Zn4TeSSe2 (P1, #1) by PET-OMat-S (machine-learned potential) => average volume per atom 24.2 Å^3/atom